{"formula": "diamond (C)", "case": "O at a substitutional site paired with Be at a substitutional site, charge +1, spin 1/2, about Cs symmetry, nucleus: C with 3 C at 1.50 to 1.51 Å and 1 Be at 1.75 Å, with the most spin", "xc": "HSE06", "principal ¹³C hyperfine value (smallest in size) [MHz]": 30.6, "principal ¹³C hyperfine value (middle in size) [MHz]": 31.2, "principal ¹³C hyperfine value (largest in size) [MHz]": 150, "core-polarization part of the isotropic ¹³C hyperfine coupling [MHz]": -45.0}
{"formula": "4H-SiC", "sg": "P63mc", "case": "Mg on Si's site next to Sc on Si's site, 4H polytype, charge -1, spin 1, on the hexagonal site of Si and the quasi-cubic site of Si, about C1 symmetry, nucleus: C with 2 Si at 1.80 to 1.81 Å, 1 Mg at 2.09 Å and 1 Sc at 2.10 Å, with the most spin", "xc": "HSE06", "remark": "the ground state is unsure", "principal ¹³C hyperfine value (smallest in size) [MHz]": -3.51, "principal ¹³C hyperfine value (middle in size) [MHz]": -4.10, "principal ¹³C hyperfine value (largest in size) [MHz]": 78.7, "core-polarization part of the isotropic ¹³C hyperfine coupling [MHz]": -32.1}
{"formula": "beta-Ga2O3", "sg": "C2/m", "case": "Ti atom occupying a Ga lattice site paired with a C atom occupying an O lattice site, charge 0, spin 1/2, on the Ga site with 6 O at a mean 2.00 Å and the O site with 3 Ga at a mean 1.87 Å, about Cs symmetry, nucleus: C with 2 Ga at 1.89 Å and 1 Ti at 1.91 Å, part of the defect and with the most spin", "xc": "HSE06", "remark": "this charge is never the stable one", "principal ¹³C hyperfine value (smallest in size) [MHz]": 4.40, "principal ¹³C hyperfine value (middle in size) [MHz]": 7.91, "principal ¹³C hyperfine value (largest in size) [MHz]": 179, "core-polarization part of the isotropic ¹³C hyperfine coupling [MHz]": -67.7}
{"formula": "h-BN", "sg": "P6_3/mmc", "case": "C atom occupying a N lattice site paired with a C atom occupying a B lattice site, at the measured lattice, charge -1, spin 1/2, about C2v symmetry, nucleus: C with 1 C at 1.40 Å and 2 N at 1.41 to 1.42 Å, part of the defect and with the most spin", "xc": "HSE06", "principal ¹³C hyperfine value (smallest in size) [MHz]": 11.6, "principal ¹³C hyperfine value (middle in size) [MHz]": 11.8, "principal ¹³C hyperfine value (largest in size) [MHz]": 168, "core-polarization part of the isotropic ¹³C hyperfine coupling [MHz]": -63.6}
{"formula": "sinoite (Si2N2O)", "case": "C atom occupying a N lattice site paired with a C atom occupying a N lattice site, charge -1, spin 1/2, about C1 symmetry, nucleus: C with 3 Si at 1.75 to 1.76 Å, part of the defect, 2.82 Å from the atom with the most spin", "xc": "HSE06", "principal ¹³C hyperfine value (smallest in size) [MHz]": 35.9, "principal ¹³C hyperfine value (middle in size) [MHz]": 36.4, "principal ¹³C hyperfine value (largest in size) [MHz]": 87.5, "core-polarization part of the isotropic ¹³C hyperfine coupling [MHz]": -19.0}
{"formula": "2H-AlN", "case": "C atom occupying a N lattice site paired with a C atom occupying a N lattice site, charge +1, spin 1/2, about Cs symmetry, nucleus: C with 1 C at 1.61 Å and 4 Al at 1.87 to 2.30 Å, part of the defect and with the most spin, mean of 2 alike", "xc": "HSE06", "remark": "this charge is never the stable one", "principal ¹³C hyperfine value (smallest in size) [MHz]": -14.9, "principal ¹³C hyperfine value (middle in size) [MHz]": -15.7, "principal ¹³C hyperfine value (largest in size) [MHz]": 77.5, "core-polarization part of the isotropic ¹³C hyperfine coupling [MHz]": -34.9}